## Mn at the Σ7 (21-30)[0001] STGB in hcp Ru, taking the place of ruthenium atoms, 1.64 solute atoms per square nanometre
PBEsol + Landauer transport results
remark: the same calculation in r2SCAN missed its lab check on pure metals' clean boundaries; what a magnetic solute adds depends strongly on the functional; may not be converged
specific resistance of the spin-up channel: 1.39 fΩ m²
RA_↓: 1.36 fΩ m²